Computed values

Q: What does PBEsol give for Rb3NbSeTe3 in No. 160 (ε_biax = -1.2% in the (0001) plane) (remark: without LO-TO splitting)?
A: The highest phonon wavenumber at q = 0 (without LO–TO splitting) is 314 cm^-1.